DFT (r2SCAN) run on Na3UO4 (space group I4/mmm) finished: max. atomic spin moment m_s = 0.817 Bohr magnetons